Calculated properties

Ge(100)-(2×1):H with one H per dimer atom, etch step (*Ge)2(*GeH)Ge(OH) + H2O(g) + H2O(g) → (*Ge)2Ge(OH)2 + *GeH2 + H2O(g) (H2O breaking the Ge-Ge dimer bond, with a second H2O as the proton's relay), 1.28 nm² surface cell | HSE06-D3(BJ)//r2SCAN+rVV10 with a ωB97M-V cluster correction (remark: not checked against measurements) | combined adsorption energy E_ads of both molecules in the pre-reaction complex (negative if favourable) -0.87 eV | overall reaction energy (isolated reactants to isolated products) -0.27 eV | reaction energy from separated reactants to adsorbed products -0.60 eV | desorption energy E_des of the volatile product 0.34 eV
OH/H-terminated Si(100)-(2×1) (one of each per dimer, all OH on the same side of the dimer row), C atom (in C4H12O4Ti; bonded to 3 H and O; C-O 1.42 Å) of reacted Ti(OMe)4 (turned into C4H13O5Ti (with OH from the slab, on Si)), 0.85 nm⁻² coverage | r2SCAN ΔSCF on r2SCAN+rVV10 geometries (remark: not checked against measurements; the surface is metastable, as it has a lower form; other products may be lower) | core-level C 1s binding-energy shift (relative to C bonded to 3 H and O in gaseous Ti(OMe)4) -1.29 eV | initial-state part of the C 1s shift (relative to C bonded to 3 H and O in gaseous Ti(OMe)4) -0.01 eV | final-state (screening) part of the C 1s shift (relative to C bonded to 3 H and O in gaseous Ti(OMe)4) -1.28 eV